DFT results

an oxygen vacancy close to the Si(001)–SiO2 interface in structural model 3 (0.1 Å into the amorphous SiO2 from interface 1, total charge 0, reaction: Si-Si + H2O → Si-OH + H-Si) was studied in RPBE + transition-state theory with a kT/h prefactor (remark: one path at one site in one model; not checked against measurements), where its log10 of the zero-point-corrected forward rate per second (at 125 °C) equals -6.8, its log10 of the zero-point-corrected forward rate per second (at 400 °C) equals 1.5, its log10 of the zero-point-corrected reverse rate per second (at 125 °C) equals -13.9 and its log10 of the zero-point-corrected reverse rate per second (at 400 °C) equals -2.7.
Within r2SCAN+rVV10, the reaction GeH4(g) → GeH3* + H* (dissociative adsorption) at two top atoms that face each other across a trough (bare Si and bare Si) on otherwise H-terminated Si(110) (lateral cell area of 1.25 nm²) is found to have a length of the new Ge-Si bond in the product of 2.39 Å and a length of the new H-Si bond in the product of 1.49 Å.
The band of the O-H stretch of OH bonded to Hf and Si (one mode per cell) at the reacting site after the step O-H* + Hf(OiPr)4 → O-Hf(OiPr)3* + iPrOH on α-cristobalite SiO2(101) with 4.9 single silanols per nm² (1.6 nm² cell) was studied in rev-vdW-DF2 (remark: the product may have lower forms), where its mean length of the stretching bonds equals 0.979 Å.
A N vacancy defect paired with a Cd-for-Ga substitution (Vac_{N}–Cd_{Ga}) in wurtzite gallium nitride (P6_3mc, no. 186) (charge-state-specific ground-state geometry) was studied in DD-r2SCAN (remark: not checked against measurements), where its transition level above valence band (+2/0) equals 0.77 eV, its pressure coefficient of the transition level's height above the valence band (+2/0) equals -37 meV/GPa and its pressure coefficient of the transition level's depth below the conduction band (+2/0) equals 75 meV/GPa.
An In atom (bonded to 5 O; 3.52 Å from the defect) at an O vacancy holding two H (charge +2; as one H on metal and a hydroxyl; the missing O was bonded to 3 In; nearest metals In at 2.0 Å, In at 2.3 Å, In at 2.7 Å, Zn at 2.8 Å and In at 3.5 Å) in indium zinc oxide (amorphous, 5 In per 1 Zn) was studied in LAK on r2SCAN geometries (remark: such values missed their lab check, which had only other elements; a learned potential made the glass), where its quadrupole coupling C_Q of ¹¹⁵In equals 218 MHz.
Within HSE06, a C-for-Al substitution (C_{Al}) in cubic AlGa7As8 (F-43m, no. 216) (atomically ordered alloy) (remark: a charge may not be stable; this method missed its lab check on levels) is found to have an emission width at 300 K (hole capture at charge 0) of 0.19 eV.
Within r2SCAN, Cu interstitial at the P core of the perfect 60° dislocation in cubic indium phosphide (F-43m, no. 216) (Burgers vector 1/2⟨110⟩, line along ⟨110⟩, glide plane (111), core structure: glide set, with a 5/7 ring and a single period, one defect per 16.7 Å of line) (remark: this method missed its lab check in Si; includes the potential of a charged line, which depends on the cell) is found to have a binding energy to the dislocation (positive if they attract, charge +1) of 1.46 eV.
the reaction Hf(N(CH3)2)2(Cp)* → Hf(N(CH3)2)2* + (Cp)* on Si-terminated HfSi(210) (axes b < c < a) was studied in rev-vdW-DF2 (remark: DFT didn't follow the whole path), where its Hf-C distance in the transition state (breaking bond) equals 3.34 Å, its magnitude of the transition state's imaginary frequency (rigid slab) equals 67 cm-1, its net Bader charge on the adsorbate in the transition state equals -0.33 e and its zero-point correction to the forward barrier equals -0.11 eV.
An Al vacancy defect paired with a N-for-O substitution (Vac_{Al}–N_{O}) in theta-alumina (C2/m, no. 12) (charge -2, spin 1, on the Al site with 4 O at a mean 1.77 Å and the O site with 3 Al at a mean 1.83 Å, about Cs symmetry, nucleus: Al with 4 O at 1.75 to 1.81 Å, 4.05 Å from the atom with the most spin) was studied in HSE06 (remark: the isotropic part lacks core polarization), where its isotropic ²⁷Al hyperfine coupling a equals 5.18 MHz and its axial ²⁷Al hyperfine coupling b (A∥ = a + 2b) equals 0.75 MHz.
Within optB88-vdW//rev-vdW-DF2, the reaction AlI2* → AlI* + I* on Al/Cu-terminated η2-CuAl(001) (axes b < c < a) (remark: this method puts whole depositions too far uphill) is found to have a reaction energy (each species adsorbed separately) of -0.18 eV.
Ir-site Nb in amorphous Ir45Ta55 (site-averaged) was studied in RPBE on r2SCAN geometries (remark: the same calculation in r2SCAN missed its lab check; a learned potential made the glass; some hops end in hardly any well; some hops differ from the host atom's; only 1 site gave a value; sites were chosen for an easy hop of the host's atom), where its activation energy of the vacancy hop relative to Ir's own (barrier difference less binding) equals -0.45 eV.
An O atom (bonded to 3 In; 2.93 Å from the defect) at an O vacancy holding one H (charge +1; as H on metal; the missing O was bonded to 2 In and 2 Zn; nearest metals Zn at 1.8 Å, Zn at 2.0 Å, In at 2.1 Å, In at 3.0 Å and In at 3.7 Å) in indium zinc oxide (amorphous, 2 In per 1 Zn) was studied in r2SCAN (remark: not checked against measurements; a learned potential made the glass; includes a lasting rearrangement of the glass; without the cell's charged background, about 0.2 eV higher per unit of positive charge; with the core hole its sign may differ), where its initial-state O 1s binding-energy shift (relative to its element's mean in the defect-free film) equals 0.17 eV and its initial-state O 1s binding-energy shift (relative to the same atom without the defect) equals -0.04 eV.